First-principles data

BeNa₂SiSe₄ in I4̄ / DFT (PBEsol) / mean electron mass: 0.23 electron masses
Mg₂Cd₂Zn₄Te₃Se₅ in Pm / r2SCAN meta-GGA / mean electron mass: 0.13 electron masses
Ge₃S₂I₂ in C2/m, free-standing 2D crystal, 2 layers / HISS+SOC (remark: doubtful: the result may have an error that comes from the set-up or the analysis) / mean electron mass: 0.17 electron masses
BeAg₂SiTe₂Se₂ in C2 / r2SCAN meta-GGA / mean electron mass: 0.17 electron masses
Mg₆ZnHgSe₆Te₂ in Cm / r²SCAN+D3(BJ) / mean electron mass: 0.20 electron masses
tin sesquioxide in C2/m, free-standing 2D crystal, 1 layer / r²SCAN+D3(BJ)-ATM (remark: doubtful) / mean electron mass: 0.83 electron masses
Sn₂Pt₂SSe₇ in Cm, free-standing 2D crystal, 2 layers / TASK / mean electron mass: 0.66 electron masses
CsHgFCl2 in P21/m / MS-B86bl / mean electron mass: 0.64 electron masses
boron monoselenide in P3̄m1, free-standing 2D crystal, 1 layer / EV93 (remark: doubtful) / mean electron mass: 0.34 electron masses
AlAsSiS in P3m1, free-standing 2D crystal, 1 layer / HSE06+D3 / mean electron mass: 0.65 electron masses
Mg₂ZnHgSe₂Te₂ in Amm2 / DFT-LDA / mean electron mass: 0.09 electron masses
LaBiO₄ in C2/c / DFT-LDA / mean electron mass: 0.38 electron masses
antifluorite beryllium carbide / HSE06 hybrid DFT / mean electron mass: 0.28 electron masses
TlKS in Pnma / optB88-vdW (remark: doubtful: it relaxed to a cell whose proportions differ from the given one's by over 8%) / mean electron mass: 0.45 electron masses
Cs₄Sn₂BrCl₃I₄ in C2/m / DFT (PBEsol) / mean electron mass: 0.22 electron masses
NaAsS2 in C2/c / r2SCAN meta-GGA / mean electron mass: 0.40 electron masses
CsHg₂GaSe₄ in I222 / r²SCAN+SOC / mean electron mass: 0.29 electron masses
MgTl₂SiTe₄ in I4̄2m / DFT (PBEsol) / mean electron mass: 0.31 electron masses
RbMgBi in P4/nmm / revTPSS / mean electron mass: 0.07 electron masses
Cd₈O₂SeS₅ in Pm / r2SCAN meta-GGA / mean electron mass: 0.13 electron masses
BeCuAgCl4 in I-4 / GFN1-xTB (tight binding) / mean electron mass: 0.62 electron masses
KInAs in P1̄ / BEEF-vdW / mean electron mass: 0.17 electron masses
Rb₄Cd₄O₂SeS₃ in P1 / r2SCAN meta-GGA / mean electron mass: 0.26 electron masses
Pt₄Ag₂SeS₅ in Cm / HSE06 hybrid DFT (remark: doubtful) / mean electron mass: 0.25 electron masses